Computed values

| Compound | Space group | Case | Functional | Theoretical energy separation between the highest filled and lowest empty states [eV] |
|---|---|---|---|---|
| cubic Sn7Ru3 | Im-3m, #229 | substitutional indium impurity at the tin site (InSn) (7-fold site), 1 in 28 | hybrid DFT (HSE06) | 0.000 |